Simulation summary

aqueous [Cd(C3H4N2)(H2O)5]²⁺, octahedral, singlet, ligand bound by 1 ring N, protonated at ring N; ligand, in any protonation state: pyrazole; B3LYP-D4/C-PCM with 12 explicit outer waters; mean bond length from Cd to the ligand's ring N: 2.301 Å; mean bond length from Cd to water: 2.372 Å; number of hydrogen bonds donated to the outer waters: 11; number of hydrogen bonds accepted from the outer waters: 5
[Cd(C3H3N2)(H2O)5]+ in aqueous media, octahedral, singlet, ligand bound by 1 ring N; ligand, in any protonation state: pyrazole; B3LYP-D4/C-PCM with 12 explicit outer waters; mean bond length from Cd to the ligand's ring N: 2.231 Å; mean bond length from Cd to water: 2.397 Å; number of hydrogen bonds donated to the outer waters: 9; number of hydrogen bonds accepted from the outer waters: 4
[Cd(C6H5N3)(H2O)5]²⁺(aq), octahedral, singlet, ligand bound by 1 ring N, protonated at ring N; ligand, in any protonation state: benzotriazole; B3LYP-D4/C-PCM with 12 explicit outer waters; mean bond length from Cd to the ligand's ring N: 2.292 Å; mean bond length from Cd to water: 2.367 Å; number of hydrogen bonds donated to the outer waters: 11; number of hydrogen bonds accepted from the outer waters: 3
aqueous [Cd(C2H3N3)(H2O)5]²⁺, octahedral, singlet, ligand bound by 1 ring N, protonated at ring N; ligand, in any protonation state: 1,2,4-triazole; B3LYP-D4/C-PCM with 12 explicit outer waters; mean bond length from Cd to the ligand's ring N: 2.283 Å; mean bond length from Cd to water: 2.370 Å; number of hydrogen bonds donated to the outer waters: 11; number of hydrogen bonds accepted from the outer waters: 4